Simulation summary

Na2ZrO3 (C2/m, monoclinic); r²SCAN, of the electrons alone, at long wavelengths; linear birefringence: 0.196; refractive index (RI): 1.840 [experimental value: Na2ZrO3 (C2/c): refractive index = 1.8 (at 589 nm, greatest principal value)]
Nb3Sb (Pm-3n); r2SCAN; α_sol (flat surface): 40 %; plasmonic quality factor −ε1/ε2 at 633 nm: 0.00; 633 nm reflectivity: 56 %; T_vis (daylight, 10 nm thick film): 14 %; 633 nm reflectivity contrast between light polarizations: 0 points; ⟨ε2^inter⟩ (λ = 800–2500 nm): 49.8
NaAsTe2 (P21, monoclinic); r²SCAN+rVV10; E_f: -0.41 eV/atom
RbTl2F3 (P4/mmm, tetragonal); the Bethe-Salpeter equation (on r²SCAN's bands); BSE binding energy of the lowest singlet exciton: 0.459 eV; splitting between the lowest singlet and the lowest bright exciton: 0.000 meV; total oscillator strength of the lowest bright exciton: 2.96 per nm³; oscillator strength f of the lowest-energy bright exciton, maximized over light polarization: 4.4 per nm³
MgAgZn (Imma, orthorhombic); r2SCAN; E_f: -0.17 eV/atom
PdGeS3 (C2/m, monoclinic); r²SCAN+rVV10; density: 4.27 g/cm^3; energy above the convex hull of competing phases: -1 meV per atom; cohesive energy of the solid: 3.98 eV/atom [experimental value: PdGeS3 (monoclinic): density = 4.298 g/cm³ (X-ray density)]
CeGeO4 (I41/amd); HSE06; calculated smallest direct gap: 3.37 eV
Zr6OsBi2 (I4/mmm, tetragonal); r2SCAN; E_f: -0.26 eV/atom